Calculated properties

DFT (LDA) predicts that a freestanding sheet of CrPSe₄ (+3% equibiaxial in-plane strain) has a net magnetization of 0.50 μB/atom.

DFT (LDA) gives monoclinic ordered W₀.₅Mo₀.₅S₁.₇₅Se₀.₂₅ (space group Pm) (remark: doubtful: it includes the strain energy of another functional's geometry) a formation energy from the elements of -1.02 eV atom⁻¹.

DFT-PBE gives orthorhombic TiMo (space group Cmmm) a D(E) averaged from about 0.2 eV below to about 0.2 eV above E_F of 1.225 states/eV per atom and an average Fermi velocity of 4.356 10⁵ m/s.

DFT-PBEsol predicts that NbW2Ta (space group P4mm) has a ρ × λ (directional average) of 7.018 10⁻¹⁶ Ω m², a bulk resistivity × MFP, basal plane of 6.704 10⁻¹⁶ Ω m², a bulk resistivity × MFP, c direction of 7.745 10⁻¹⁶ Ω m², a Poisson's ratio (Hill) of 0.321, a longitudinal sound speed in the polycrystalline material of 4.941 km/s and a v_t (polycrystal) of 2.540 km/s.